- In₂V₂O₇ [#12]: r²SCANh formation energy -2.29 eV/atom
- CaRuO4 [I41/a]: r2SCAN meta-GGA formation energy -1.81 eV/atom